Simulation summary

## tetragonal scheelite BiO₄V, (112)-oriented surface
r²SCAN results
surface energy: 0.52 J/m²

## alpha-MoO₃, (100)-oriented surface
r2SCAN+D4 results
surface energy: 0.17 J/m²

## CuLiSe [F4̄3m, #216], (331)-oriented surface
r²SCAN results
surface energy: 0.39 J/m²

## LaNaPb₂Se₅Sn [P1, #1], (114)-oriented surface
r²SCAN results
surface energy: 0.30 J/m²

## S₂V [I4̄m2, #119], (110)-oriented surface
r²SCAN results
surface energy: 0.22 J/m²

## GaIrPtS₂Si [P2₁, #4], (100)-oriented surface
r²SCAN results
surface energy: 0.77 J/m²

## CaFeO₅Sb [C2/c, #15], (201̄)-oriented surface
r2SCAN+U results
surface energy: 1.32 J/m²

## Ag₂FeS₄Sn [I4̄, #82], (211)-oriented surface
r²SCAN results
remark: may be polar
surface energy: 0.44 J/m²

## AlCd₃In₄ [I4/mmm, #139], (301)-oriented surface
r2SCAN+rVV10 results
surface energy: 0.62 J/m²

## Ge₂N₂Sr₃ [P2₁/m, #11], (101̄)-oriented surface
r2SCAN+rVV10 results
surface energy: 0.91 J/m²

## Cs6ZnTl6Ge6 [Pa-3], (211) surface
r²SCAN results
remark: perhaps lowered by a distortion
surface energy: 0.20 J/m²

## CsCl-type HfPt, (221)-oriented surface
r²SCAN results
remark: perhaps lowered by a distortion
surface energy: 1.57 J/m²

## BiGa₃InKNa₃Sb₁₅ [Pm, #6], (001)-oriented surface
r2SCAN+rVV10 results
surface energy: 0.47 J/m²

## HoScZn [Pnma, #62], (112)-oriented surface
GGA-PBEsol results
surface energy: 1.36 J/m²

## Li2CuSn [F-43m], (110) surface
r²SCAN results
surface energy: 0.85 J/m²

## AlIrSi [Aea2, #41], (011)-oriented surface
r²SCAN results
remark: may be polar
surface energy: 1.70 J/m²

## IrLaSi₃ [I4mm, #107], (101)-oriented surface
r²SCAN results
surface energy: 1.44 J/m²

## AlO₃Sc₄ [P6₃/mmc, #194], (101̄3)-oriented surface
r²SCAN results
surface energy: 1.23 J/m²

## MgNa₂S₄Si [Pc, #7], (011)-oriented surface
r2SCAN+rVV10 results
remark: perhaps lowered by a distortion
surface energy: 0.47 J/m²

## GeMgN₄Ti₄ [P6₃/mmc, #194], (101̄7)-oriented surface
r²SCAN results
surface energy: 2.15 J/m²

## B₆Mg₄O₁₂S [I4̄3m, #217], (110)-oriented surface
r²SCAN results
surface energy: 1.24 J/m²

## CuInP₂Se₆ [P3̄1c, #163], (101̄3)-oriented surface
r2SCAN+rVV10 results
remark: perhaps lowered by a distortion
surface energy: 0.33 J/m²

## Bi₄KO₁₂Rb₃ [P4/mmm, #123], (001)-oriented surface
r²SCAN results
surface energy: 0.65 J/m²

## Bi₃O₁₁Ti₃ [P2/c, #13], (001)-oriented surface
r²SCAN results
surface energy: 0.68 J/m²